At the revTPSS level, the (100) KAuTe$_2$ surface in No. 127 (12.1 Å thick film) (remark: doubtful: it includes the strain energy of another functional's geometry) shows a surface energy of 0.12 J m⁻².
According to HISS, the (111) PdIn$_2$ surface in No. 225 (18.3 Å thick film) (remark: doubtful: it includes the strain energy of another functional's geometry) has a surface energy of 0.86 J m⁻².
According to PET-OMat-S (machine-learned potential), the (10-10) hexagonal sodium phosphide surface (17.1 Å thick film) has a surface energy of 0.72 J m⁻².
At the PET-OMat-S (machine-learned potential) level, the (10-11) Ta$_3$In$_2$Se$_6$ surface in No. 155 (5.0 Å thick film) shows a surface energy of 0.61 J m⁻².
According to HSEsol, the (010) V$_{11}$Cr surface in No. 65 (18.8 Å thick film) (remark: doubtful: it includes the strain energy of another functional's geometry) has a surface energy of 2.85 J m⁻².
According to r²SCAN, the (11-20) Ru$_2$Co surface in No. 187 (6.6 Å thick film) has a surface energy of 2.89 J m⁻².
At the PET-MAD-S 1.6 (machine-learned potential) level, the (010) K$_2$Li$_2$HfSe$_4$ surface in No. 12 (6.0 Å thick film) shows a surface energy of 0.61 J m⁻².
According to MACE-MPA-0 (machine-learned potential), the (100) RbLiO surface in No. 62 (9.7 Å thick film) has a surface energy of 0.35 J m⁻².
According to GGA-PBEsol, the (110) La$_2$AuGe surface in No. 123 (10.3 Å thick film) has a surface energy of 0.82 J m⁻².
According to optPBE-vdW, the (001) VCr$_3$ surface in No. 63 (8.1 Å thick film) (remark: doubtful: it includes the strain energy of another functional's geometry) has a surface energy of 3.19 J m⁻².
At the GGA-PBEsol level, the (001) Na$_2$ThAg$_2$Se$_4$ surface in No. 12 (6.9 Å thick film) shows a surface energy of 0.20 J m⁻².
According to PET-OMat-S (machine-learned potential), the (11-20) Ga$_2$PSb surface in No. 156 (4.1 Å thick film) has a surface energy of 0.34 J m⁻².